DFT results

## monoclinic YScAlN₃ [No. 12], +2.4% uniaxial strain along [001]
GGA-PBE results
longest Y–X distance (X = first-shell neighbor): 2.415 Å
mean strain normal to the load axis: -0.760 %

## YSc2AlN4 [C2/m], -2% biaxial strain in the (100) plane
GGA-PBE results
longest Y–X distance (X = first-shell neighbor): 2.322 Å
out-of-plane strain normal to (100): 0.934 %